{"compound": "intermetallic K₂YbMgBi₂", "space_group": "#115", "method": "r2SCAN+rVV10", "calculated band gap [eV]": 0.15}
{"compound": "gold scandium sulfide AuSc₇S₅", "space_group": "#63", "method": "DFT-HSE06", "calculated band gap [eV]": 0.00}
{"compound": "I₃Cl", "space_group": "#36", "method": "DFT-HSE06", "calculated band gap [eV]": 2.01}
{"compound": "intermetallic TaNi₁₅Cu₄", "space_group": "#123", "method": "DFT-r2SCAN", "calculated band gap [eV]": 0.00}
{"compound": "Ag₃Cl₃F₂", "space_group": "#8", "method": "DFT-HSE06", "calculated band gap [eV]": 0.25}
{"compound": "Cs2Be2O3", "space_group": "P21/c", "method": "DFT-HSE06", "calculated band gap [eV]": 4.76}
{"compound": "intermetallic SrAlBi", "space_group": "#62", "method": "DFT-HSE06", "calculated band gap [eV]": 0.00}
{"compound": "C₁₆H₁₂FIO₂S", "space_group": "#2", "method": "DFT-HSE06", "calculated band gap [eV]": 4.23}